DFT results

With SG4, we obtain for Sr5BaSi2O10 [Fmm2] (remark: doubtful: it includes the strain energy of another functional's geometry) a mixing energy relative to Ba3SiO5 and Sr3SiO5 in the I4/mcm structure of 18.69 meV/atom.
Calculations on SrBa2SiO5 [I4/mcm] with PBEsol (remark: doubtful: the cell and its end members may not have kept one structure) yield a mixing energy relative to Ba3SiO5 and Sr3SiO5 in the I4/mcm structure of 55.16 meV/atom.